Task: estimate the HISS result for a substitutional Os impurity at the Al site (Os(Al)) in α-alumina (space group R-3c) (spin magnetic moments of 2 and 1 μB in charge states +1 and 0, respectively) (remark: this method missed its lab check).
Answer: transition level above valence band (+1/0) 4.06 eV and transition level below conduction band (+1/0) 5.38 eV